Relaxed structures from a DFT study of interstitial He at the Si core of the Frank partial of vacancy type in SiC (P63mc)

They can include metastable forms and reference structures, such as a clean host or a free molecule. Learned potentials proposed many of the starting structures, and made any amorphous part.

The defect in the dipole's cell (C360HeSi360, charge +1, net moment 1 μB), relaxed in r2SCAN:
721
Lattice="15.9459 -19.0004 0.0069 16.0182 19.0004 0.1043 0 0 12.3107" pbc="T T T"
C 15.935 -9.069 0.033
Si 19.468 -8.439 0.049
C 14.189 -6.486 0.05
C 21.25 -8.997 0.052
Si 24.798 -8.034 0.065
C 19.468 -6.556 0.069
Si 15.974 -5.931 0.066
Si 21.22 -5.881 0.075
C 16.018 -4.061 0.099
C 21.221 -4.024 0.095
C 10.702 -3.707 0.07
Si 17.781 -3.442 0.103
Si 22.954 -3.362 0.091
Si 12.542 -3.339 0.101
C 17.856 -1.569 0.137
C 23.049 -1.51 0.112
Si 16.122 -0.937 0.149
C 8.992 2.875 0.117
C 19.512 3.411 0.131
Si 21.28 3.955 0.112
Si 16.038 4.059 0.141
C 10.692 5.612 0.114
Si 7.121 5.753 0.066
C 16.013 5.932 0.115
Si 12.463 6.385 0.115
Si 17.776 6.569 0.105
C 7.13 7.657 0.066
C 12.47 8.261 0.096
C 17.77 8.462 0.086
Si 10.662 8.691 0.088
Si 15.994 9.082 0.089
C 10.663 10.572 0.069
C 12.681 -1.511 0.18
Si 10.979 -0.87 0.243
Si 21.312 -0.943 0.152
C 16.122 0.928 0.178
C 21.363 0.899 0.221
Si 19.582 1.543 0.179
Si 14.391 1.553 0.198
C 14.296 3.412 0.155
Si 10.74 3.76 0.15
C 11.041 0.918 0.288
Si 9.234 1.049 0.396
Si 6.332 0.247 1.227
C 7.993 -3.326 1.404
Si 4.454 -2.31 1.426
C 4.494 -0.355 1.36
C 25.353 0.381 1.387
C 16.8 -16.746 1.484
C 18.627 -14.196 1.526
C 13.249 -14.028 1.51
Si 15.044 -13.48 1.521
C 15.049 -11.564 1.546
C 9.734 -11.097 1.523
Si 13.292 -10.815 1.542
C 7.944 -8.392 1.5
Si 11.513 -8.148 1.54
C 6.161 -5.679 1.479
Si 7.966 -5.235 1.462
C 2.629 -2.9 1.457
Si 24.209 -1.126 1.541
Si 0.81 0.33 1.453
C 6.352 2.289 1.479
Si 2.672 2.885 1.479
Si 20.411 -13.513 1.55
C 20.405 -11.587 1.576
Si 18.61 -10.994 1.565
C 18.596 -9.098 1.583
C 13.266 -8.925 1.558
C 23.925 -8.745 1.603
Si 16.827 -8.456 1.579
Si 22.116 -8.31 1.598
C 16.835 -6.568 1.603
C 22.11 -6.446 1.61
C 11.514 -6.265 1.558
Si 18.6 -5.942 1.611
Si 13.334 -5.833 1.591
Si 23.862 -5.728 1.611
C 18.628 -4.07 1.637
C 13.387 -3.982 1.635
C 23.836 -3.92 1.613
Si 15.172 -3.42 1.643
Si 20.375 -3.414 1.64
Si 9.808 -3.02 1.612
Si 25.479 -2.983 1.606
C 29.117 -2.927 1.595
C 30.938 -0.297 1.583
Si 27.266 0.506 1.562
C 27.399 2.523 1.581
Si 29.215 3.035 1.593
Si 8.038 3.319 1.63
Si 23.922 3.755 1.553
C 8.033 5.223 1.618
C 23.953 5.617 1.577
C 18.648 5.925 1.643
Si 25.765 6.007 1.61
Si 9.782 6.107 1.645
Si 20.426 6.492 1.625
C 9.8 7.987 1.629
Si 7.985 8.379 1.607
C 15.124 8.427 1.631
C 20.422 8.379 1.613
Si 23.997 8.716 1.607
Si 13.331 8.95 1.631
Si 18.66 9.072 1.62
C 13.318 10.851 1.613
C 18.643 10.973 1.607
Si 11.509 11.311 1.605
Si 22.201 11.408 1.602
Si 16.859 11.634 1.608
C 11.491 13.232 1.594
C 16.841 13.558 1.594
Si 13.218 14.096 1.596
Si 18.637 14.172 1.584
Si 14.983 16.762 1.58
C 15.264 -1.555 1.686
C 20.452 -1.552 1.681
Si 13.544 -0.915 1.716
Si 18.71 -0.942 1.681
C 13.563 0.927 1.745
C 18.717 0.924 1.709
Si 16.971 1.562 1.705
C 11.68 3.325 1.7
C 22.124 3.336 1.66
C 16.904 3.438 1.679
Si 13.415 3.997 1.688
Si 18.655 4.049 1.667
C 13.374 5.846 1.657
Si 15.13 6.541 1.65
C 9.929 -1.181 1.813
Si 11.831 1.514 1.801
Si 22.213 1.49 1.839
C 8.759 -0.102 2.063
C 7.301 -0.572 2.58
Si 24.508 1.25 2.821
Si 7.174 -2.526 2.899
Si 3.565 0.311 2.934
C 14.059 -16.687 3.026
Si 15.886 -16.092 3.028
Si 8.846 -7.856 3.04
C 8.829 -5.955 3.018
Si 5.309 -4.955 3.012
C 5.343 -3.005 2.974
C 1.732 -0.322 2.979
C 3.594 2.24 3.009
Si 5.404 2.916 3.029
C 15.923 -14.168 3.056
Si 17.719 -13.552 3.068
Si 12.391 -13.294 3.052
C 17.721 -11.635 3.097
C 12.388 -11.381 3.074
Si 15.945 -10.967 3.091
Si 21.266 -10.885 3.124
Si 10.64 -10.57 3.064
C 15.934 -9.072 3.111
C 21.251 -9 3.131
C 10.6 -8.678 3.073
Si 14.177 -8.364 3.103
Si 19.471 -8.437 3.127
Si 24.8 -8.043 3.147
C 19.474 -6.55 3.147
C 14.189 -6.487 3.128
C 24.801 -6.177 3.147
Si 15.974 -5.931 3.144
Si 10.656 -5.577 3.096
Si 26.518 -5.261 3.145
C 10.701 -3.708 3.147
Si 22.982 -3.328 3.141
C 26.488 -3.328 3.142
Si 28.164 -2.331 3.132
C 23.144 -1.43 3.116
C 28.102 -0.271 3.112
Si 29.988 0.36 3.115
C 24.723 3.072 3.088
Si 26.562 3.322 3.123
C 5.389 4.873 3.082
C 26.613 5.246 3.143
Si 7.121 5.752 3.144
Si 23.086 6.311 3.127
C 7.13 7.655 3.143
C 23.082 8.191 3.141
Si 21.325 8.946 3.149
C 10.666 10.568 3.147
C 21.304 10.84 3.142
Si 14.175 11.559 3.15
Si 19.538 11.582 3.143
C 14.146 13.5 3.138
C 19.526 13.505 3.127
Si 15.928 14.19 3.132
C 15.907 16.12 3.12
Si 17.73 16.752 3.101
Si 21.229 -5.872 3.15
C 16.016 -4.06 3.177
C 21.241 -4.006 3.167
Si 17.779 -3.441 3.18
Si 12.541 -3.339 3.178
C 17.85 -1.567 3.212
Si 16.119 -0.935 3.225
Si 21.346 -0.923 3.211
C 16.125 0.93 3.244
C 8.991 2.875 3.195
C 14.295 3.413 3.23
C 19.503 3.416 3.209
Si 10.74 3.76 3.227
Si 21.265 3.976 3.193
Si 16.037 4.059 3.214
C 10.693 5.612 3.191
C 21.285 5.839 3.166
C 16.014 5.931 3.19
Si 12.464 6.383 3.192
Si 17.776 6.569 3.179
C 12.472 8.259 3.174
C 17.771 8.462 3.162
Si 10.665 8.689 3.165
Si 15.995 9.081 3.166
C 15.975 10.984 3.151
C 12.679 -1.511 3.257
Si 10.978 -0.869 3.32
C 21.284 0.908 3.331
Si 19.547 1.546 3.265
Si 14.391 1.554 3.269
C 11.04 0.918 3.365
Si 9.233 1.049 3.473
Si 6.332 0.247 4.306
C 4.494 -0.356 4.439
Si 7.966 -5.236 4.539
C 7.993 -3.326 4.482
C 2.628 -2.901 4.536
Si 4.454 -2.31 4.505
Si 0.794 0.327 4.527
C 25.261 0.449 4.45
C 16.792 -16.75 4.562
C 18.624 -14.199 4.603
C 13.24 -14.036 4.588
Si 15.037 -13.486 4.598
Si 20.409 -13.515 4.628
C 15.045 -11.568 4.624
C 9.734 -11.101 4.598
Si 18.609 -10.996 4.642
Si 13.288 -10.821 4.618
C 13.264 -8.929 4.634
C 7.944 -8.392 4.577
Si 11.512 -8.149 4.618
C 11.514 -6.265 4.635
C 6.161 -5.679 4.557
Si 24.213 -1.109 4.624
Si 27.19 0.531 4.605
C 6.353 2.288 4.557
Si 2.667 2.882 4.556
Si 23.886 3.787 4.64
C 20.404 -11.589 4.654
C 18.596 -9.098 4.659
C 23.924 -8.75 4.682
Si 16.827 -8.457 4.655
Si 22.117 -8.309 4.674
C 16.836 -6.568 4.679
C 22.113 -6.443 4.686
Si 18.602 -5.94 4.688
Si 13.333 -5.833 4.668
Si 23.862 -5.718 4.682
C 18.631 -4.068 4.711
C 13.386 -3.982 4.713
C 23.835 -3.899 4.68
Si 15.171 -3.419 4.72
Si 20.381 -3.412 4.71
Si 9.808 -3.02 4.69
Si 25.485 -2.976 4.682
C 29.107 -2.928 4.675
C 20.468 -1.551 4.737
Si 18.713 -0.941 4.749
C 30.903 -0.303 4.655
C 27.375 2.519 4.658
Si 29.196 3.028 4.67
Si 8.038 3.319 4.708
C 22.096 3.353 4.742
Si 18.643 4.055 4.743
C 8.033 5.222 4.696
C 23.94 5.636 4.659
C 13.375 5.846 4.735
C 18.644 5.93 4.72
Si 25.76 5.999 4.682
Si 9.783 6.106 4.723
Si 15.131 6.541 4.727
Si 20.42 6.505 4.702
C 9.801 7.987 4.707
Si 7.985 8.376 4.685
C 15.126 8.426 4.709
C 20.42 8.388 4.691
Si 23.996 8.716 4.683
Si 13.333 8.949 4.709
Si 18.658 9.075 4.697
C 13.32 10.848 4.692
C 18.641 10.975 4.685
Si 11.511 11.305 4.687
Si 22.2 11.407 4.679
Si 16.857 11.635 4.687
C 11.494 13.221 4.679
C 16.839 13.558 4.674
Si 13.215 14.095 4.677
Si 18.636 14.172 4.663
Si 14.971 16.759 4.658
C 15.26 -1.554 4.761
Si 13.541 -0.913 4.793
C 13.563 0.929 4.819
C 18.682 0.924 4.788
Si 16.951 1.563 4.783
C 11.68 3.325 4.777
C 16.895 3.439 4.756
Si 13.415 3.996 4.765
C 9.93 -1.181 4.891
Si 11.831 1.514 4.877
Si 22.16 1.507 4.919
C 8.761 -0.102 5.141
C 7.303 -0.573 5.658
Si 24.464 1.269 5.93
Si 7.175 -2.526 5.976
Si 3.56 0.31 6.011
C 14.047 -16.687 6.101
Si 15.878 -16.094 6.105
C 15.919 -14.17 6.133
Si 17.716 -13.553 6.145
Si 12.386 -13.297 6.13
Si 10.639 -10.571 6.14
C 10.599 -8.679 6.15
Si 8.845 -7.858 6.118
C 8.829 -5.955 6.096
Si 5.309 -4.955 6.089
C 5.343 -3.005 6.052
C 1.721 -0.323 6.054
C 3.593 2.24 6.085
Si 5.403 2.915 6.106
C 17.719 -11.636 6.173
C 12.386 -11.383 6.152
Si 15.944 -10.968 6.168
Si 21.266 -10.885 6.2
C 15.933 -9.073 6.187
C 21.25 -9 6.207
Si 14.176 -8.366 6.179
Si 19.47 -8.437 6.203
Si 24.799 -8.043 6.221
C 19.473 -6.551 6.223
C 14.188 -6.487 6.204
C 24.799 -6.177 6.218
Si 15.974 -5.931 6.22
Si 21.228 -5.874 6.226
Si 10.656 -5.577 6.174
Si 26.515 -5.261 6.224
C 21.236 -4.01 6.24
C 10.702 -3.707 6.225
Si 22.973 -3.329 6.212
C 26.481 -3.332 6.222
Si 28.146 -2.323 6.21
C 23.12 -1.429 6.178
C 28.043 -0.262 6.181
Si 29.956 0.362 6.189
C 24.699 3.088 6.166
Si 26.544 3.325 6.198
C 5.389 4.872 6.159
C 26.605 5.246 6.22
Si 7.121 5.752 6.222
C 21.276 5.855 6.242
Si 23.077 6.326 6.208
C 7.13 7.655 6.222
C 23.079 8.201 6.22
C 17.771 8.464 6.241
Si 10.665 8.689 6.244
Si 21.323 8.95 6.229
Si 15.994 9.082 6.244
C 10.666 10.569 6.228
C 21.303 10.842 6.221
C 15.974 10.985 6.229
Si 14.173 11.56 6.229
Si 19.537 11.583 6.221
C 14.143 13.503 6.219
C 19.526 13.505 6.204
Si 15.925 14.192 6.211
C 15.9 16.122 6.198
Si 17.725 16.751 6.179
C 16.015 -4.06 6.252
Si 17.778 -3.442 6.253
Si 12.542 -3.338 6.256
C 17.846 -1.569 6.28
C 12.681 -1.51 6.336
Si 16.115 -0.934 6.298
Si 21.326 -0.925 6.278
C 16.11 0.931 6.323
Si 14.383 1.555 6.348
Si 19.508 1.551 6.335
C 8.992 2.874 6.272
C 14.293 3.413 6.308
C 19.485 3.422 6.286
Si 10.741 3.759 6.305
Si 21.24 3.999 6.268
Si 16.034 4.06 6.294
C 10.693 5.612 6.27
C 16.013 5.933 6.269
Si 12.465 6.383 6.27
Si 17.776 6.571 6.259
C 12.472 8.259 6.252
Si 10.98 -0.869 6.398
C 11.043 0.919 6.443
C 21.233 0.908 6.393
Si 9.235 1.049 6.551
Si 6.331 0.247 7.382
C 4.493 -0.356 7.514
C 16.793 -16.748 7.636
C 6.162 -5.679 7.635
Si 7.966 -5.236 7.617
C 7.994 -3.326 7.559
C 2.628 -2.901 7.612
Si 4.454 -2.31 7.581
Si 0.787 0.33 7.603
C 25.202 0.456 7.566
C 6.353 2.288 7.634
Si 2.668 2.883 7.631
C 18.625 -14.198 7.679
C 13.238 -14.033 7.666
Si 15.037 -13.483 7.676
Si 20.41 -13.514 7.705
C 15.045 -11.566 7.702
C 20.405 -11.588 7.731
C 9.734 -11.099 7.676
Si 18.609 -10.995 7.718
Si 13.288 -10.82 7.694
C 18.596 -9.098 7.735
C 13.264 -8.928 7.711
Si 16.827 -8.457 7.731
C 7.943 -8.393 7.657
Si 11.512 -8.149 7.695
C 11.514 -6.265 7.713
Si 13.334 -5.833 7.745
C 23.83 -3.915 7.746
Si 24.166 -1.123 7.693
C 30.886 -0.296 7.731
Si 27.163 0.558 7.705
C 27.368 2.527 7.731
Si 29.194 3.033 7.746
Si 23.873 3.807 7.714
C 23.935 5.649 7.738
Si 18.636 14.172 7.74
Si 14.964 16.765 7.737
C 23.924 -8.745 7.761
Si 22.115 -8.31 7.751
C 16.834 -6.569 7.755
C 22.109 -6.446 7.763
Si 18.599 -5.943 7.764
Si 23.859 -5.726 7.753
C 18.624 -4.072 7.787
C 13.388 -3.982 7.79
Si 15.173 -3.419 7.798
Si 20.37 -3.42 7.781
Si 9.809 -3.02 7.768
Si 25.466 -2.973 7.753
C 29.096 -2.914 7.757
C 15.265 -1.553 7.841
C 20.436 -1.562 7.795
Si 18.694 -0.941 7.819
Si 8.038 3.319 7.785
C 16.891 3.44 7.836
C 22.075 3.381 7.804
Si 13.415 3.997 7.845
Si 18.641 4.056 7.826
C 8.033 5.222 7.773
C 13.375 5.846 7.814
C 18.644 5.931 7.801
Si 25.758 6.003 7.761
Si 9.782 6.106 7.801
Si 15.131 6.541 7.807
Si 20.421 6.503 7.788
C 9.8 7.987 7.785
Si 7.985 8.379 7.763
C 15.125 8.428 7.787
C 20.421 8.386 7.773
Si 23.995 8.715 7.764
Si 13.331 8.951 7.787
Si 18.658 9.075 7.777
C 13.316 10.852 7.77
C 18.641 10.975 7.763
Si 11.507 11.314 7.769
Si 22.2 11.407 7.758
Si 16.858 11.635 7.764
C 11.485 13.237 7.766
C 16.84 13.558 7.75
Si 13.209 14.103 7.757
Si 13.544 -0.913 7.872
C 13.564 0.929 7.902
C 18.658 0.925 7.862
Si 22.078 1.534 7.941
Si 16.937 1.564 7.861
C 11.68 3.325 7.856
C 9.931 -1.18 7.968
Si 11.831 1.514 7.957
C 8.761 -0.101 8.219
C 7.302 -0.572 8.735
Si 24.244 1.331 8.923
C 5.343 -3.005 9.129
Si 7.175 -2.526 9.054
C 1.725 -0.321 9.126
Si 3.562 0.311 9.085
C 14.066 -16.67 9.175
Si 15.89 -16.086 9.179
C 15.927 -14.162 9.209
Si 17.721 -13.549 9.221
Si 12.391 -13.288 9.209
C 12.388 -11.377 9.23
Si 15.948 -10.962 9.243
Si 10.639 -10.57 9.218
C 10.6 -8.678 9.228
Si 8.845 -7.857 9.196
C 8.829 -5.955 9.174
Si 5.309 -4.955 9.167
C 23.045 -1.511 9.213
C 3.593 2.241 9.161
Si 5.403 2.916 9.183
C 24.708 3.091 9.222
C 5.389 4.873 9.236
C 17.723 -11.633 9.25
Si 21.266 -10.883 9.279
C 15.935 -9.07 9.263
C 21.25 -8.997 9.287
Si 14.177 -8.364 9.256
Si 19.468 -8.439 9.281
Si 24.797 -8.033 9.303
C 19.467 -6.556 9.301
C 14.189 -6.486 9.281
C 24.792 -6.161 9.302
Si 15.974 -5.931 9.298
Si 21.22 -5.881 9.304
Si 10.656 -5.577 9.252
Si 26.502 -5.233 9.311
C 16.017 -4.06 9.331
C 21.219 -4.025 9.316
C 10.702 -3.707 9.303
Si 17.78 -3.442 9.334
Si 22.951 -3.361 9.272
Si 12.543 -3.338 9.334
C 26.45 -3.282 9.317
Si 28.144 -2.303 9.3
Si 21.285 -0.941 9.328
C 28.044 -0.207 9.294
Si 29.962 0.384 9.278
Si 26.554 3.333 9.267
C 26.608 5.252 9.299
C 10.693 5.612 9.347
Si 7.121 5.753 9.299
C 21.282 5.841 9.332
C 16.013 5.932 9.349
Si 23.083 6.313 9.298
Si 12.463 6.385 9.348
Si 17.776 6.57 9.34
C 7.13 7.656 9.299
C 23.081 8.192 9.303
C 12.47 8.261 9.329
C 17.77 8.463 9.32
Si 10.662 8.692 9.322
Si 21.325 8.947 9.31
Si 15.994 9.082 9.323
C 10.662 10.573 9.305
C 21.304 10.84 9.299
C 15.974 10.986 9.307
Si 14.174 11.562 9.305
Si 19.538 11.582 9.299
C 14.145 13.504 9.293
C 19.527 13.505 9.282
Si 15.927 14.193 9.286
C 15.903 16.123 9.271
Si 17.727 16.753 9.254
C 17.853 -1.568 9.365
C 12.682 -1.51 9.414
Si 16.12 -0.935 9.382
He 25.81 -0.796 9.439
C 16.118 0.931 9.412
C 21.194 0.895 9.433
Si 19.493 1.545 9.405
Si 14.388 1.554 9.432
C 8.992 2.874 9.35
C 14.294 3.413 9.388
C 19.491 3.418 9.367
Si 10.741 3.759 9.384
Si 21.255 3.98 9.356
Si 16.035 4.059 9.375
Si 10.98 -0.869 9.476
C 11.042 0.918 9.522
Si 9.235 1.049 9.629
Si 6.332 0.247 10.459
C 7.993 -3.326 10.637
C 4.493 -0.355 10.591
C 16.798 -16.744 10.714
C 13.266 -13.999 10.744
C 7.944 -8.392 10.735
C 6.162 -5.679 10.712
Si 7.966 -5.235 10.695
C 2.629 -2.9 10.688
Si 4.454 -2.31 10.658
Si 0.8 0.332 10.676
C 23.887 0.719 10.684
C 6.352 2.289 10.711
Si 2.671 2.886 10.71
C 18.627 -14.195 10.757
Si 15.055 -13.465 10.753
Si 20.411 -13.513 10.783
C 15.055 -11.553 10.779
C 20.405 -11.588 10.808
C 9.733 -11.1 10.754
Si 18.61 -10.995 10.797
Si 13.294 -10.814 10.771
C 18.595 -9.099 10.814
C 13.266 -8.924 10.788
C 23.924 -8.744 10.837
Si 16.827 -8.456 10.81
Si 22.117 -8.304 10.83
Si 11.513 -8.148 10.773
C 16.834 -6.569 10.834
C 22.112 -6.435 10.843
C 11.514 -6.264 10.791
Si 18.599 -5.943 10.843
Si 13.334 -5.833 10.823
Si 23.862 -5.696 10.839
C 23.824 -3.866 10.839
Si 9.809 -3.02 10.845
C 29.111 -2.919 10.826
Si 23.879 -1.102 10.818
C 30.916 -0.293 10.801
C 27.445 2.626 10.809
Si 29.244 3.078 10.819
Si 23.915 3.751 10.807
C 23.945 5.613 10.827
Si 25.761 6.002 10.84
Si 7.984 8.38 10.84
Si 23.997 8.716 10.842
C 13.317 10.852 10.847
C 18.642 10.974 10.841
Si 11.508 11.315 10.841
Si 22.201 11.408 10.836
Si 16.858 11.635 10.842
C 11.49 13.235 10.831
C 16.841 13.559 10.827
Si 13.215 14.101 10.829
Si 18.637 14.172 10.817
Si 14.976 16.766 10.809
C 18.627 -4.071 10.868
C 13.388 -3.982 10.868
Si 15.173 -3.42 10.876
Si 20.377 -3.42 10.867
Si 25.443 -2.877 10.859
C 15.265 -1.554 10.92
C 20.461 -1.557 10.897
Si 18.71 -0.944 10.909
Si 27.302 0.669 10.943
Si 22.146 1.437 10.932
Si 8.038 3.319 10.863
C 11.681 3.325 10.934
C 22.127 3.3 10.88
C 16.899 3.438 10.917
Si 13.415 3.997 10.923
Si 18.648 4.051 10.906
C 8.033 5.223 10.851
C 13.374 5.846 10.891
C 18.646 5.927 10.881
Si 9.782 6.107 10.878
Si 15.13 6.542 10.885
Si 20.423 6.498 10.868
C 9.799 7.988 10.862
C 15.124 8.428 10.865
C 20.421 8.383 10.852
Si 13.331 8.951 10.864
Si 18.659 9.074 10.855
C 9.93 -1.18 11.046
Si 13.545 -0.914 10.951
C 13.564 0.928 10.981
C 18.693 0.922 10.96
Si 11.832 1.514 11.036
Si 16.958 1.561 10.951
C 8.76 -0.102 11.297
C 7.301 -0.572 11.813
Si 25.094 1.186 11.996
Si 7.175 -2.526 12.131
Si 5.309 -4.955 12.244
C 5.343 -3.004 12.206
C 1.729 -0.32 12.206
Si 3.564 0.312 12.164
C 3.595 2.242 12.24
C 14.075 -16.673 12.256
Si 15.895 -16.084 12.261
C 15.93 -14.161 12.288
Si 17.723 -13.548 12.302
Si 12.408 -13.274 12.286
C 17.724 -11.633 12.33
C 12.395 -11.368 12.308
Si 15.949 -10.961 12.325
Si 10.641 -10.57 12.296
C 10.6 -8.678 12.305
Si 14.177 -8.364 12.335
Si 8.846 -7.856 12.273
C 8.829 -5.954 12.251
Si 10.656 -5.577 12.329
Si 5.404 2.917 12.261
C 24.78 3.024 12.311
C 5.39 4.874 12.314
C 15.907 16.123 12.348
Si 17.73 16.753 12.332
Si 21.266 -10.883 12.355
C 24.796 -6.163 12.374
Si 26.513 -5.24 12.371
C 26.478 -3.293 12.367
Si 28.179 -2.313 12.367
C 28.195 -0.25 12.381
Si 30.025 0.368 12.359
Si 26.605 3.387 12.363
C 26.628 5.282 12.383
C 21.292 5.825 12.398
Si 23.089 6.309 12.368
C 23.082 8.19 12.378
Si 21.326 8.946 12.385
C 21.304 10.84 12.376
C 15.975 10.985 12.384
Si 14.175 11.56 12.382
Si 19.538 11.582 12.376
C 14.147 13.502 12.369
C 19.527 13.505 12.359
Si 15.929 14.192 12.363
